First-principles data

Task: estimate the r²SCAN+rVV10 result for R-3m Sb(0001) on P-3m1 CaI2(0001) (remark: this method failed a lab check: work of separation).
Answer: ideal work of separation (W_sep) 0.217 J/m2

Task: estimate the r²SCAN+rVV10 with HSE06 band edges result for a NaBr (100)/SnSe (010) [Cmcm] stack.
Answer: E_v(film) - E_v(substrate) -2.72 eV and E_c(film) - E_c(substrate) 2.12 eV

Q: What does r²SCAN+rVV10 give for P63/mmc AgCoO2(0001) on P63/mmc BN(0001)?
A: The ideal work of separation (W_sep) is 0.536 J/m2, the minimum interfacial distance is 2.56 Å and the interface dipole barrier is 1.42 eV.

Q: What does r²SCAN+rVV10 with HSE06 band edges give for a Xe (110)/ZnTe (110) stack?
A: The E_v(film) - E_v(substrate) is -2.99 eV and the E_c(film) - E_c(substrate) is 1.95 eV.